At the DFT (r2SCAN) level, a neutral Mg vacancy (next to 8 Ca and 6 Mg) in Ca3Mg2Al in P2/m (48-atom cell) (remark: doubtful: the result may have an error that comes from the set-up or the analysis) shows a mean outward shift of the defect site's first shell of neighbours of 0.034 Å. According to PET-MAD-S 1.6 (machine-learned potential), HfTaNb₂C₄ in R3m has a shear modulus (Hill average) of 149.6 GPa, a Young's modulus (Hill average) of 371.6 GPa, an elastic constant C11 of 433.6 GPa, an elastic constant C12 of 123.9 GPa, an elastic constant C13 of 166.3 GPa and an elastic constant C33 of 379.3 GPa.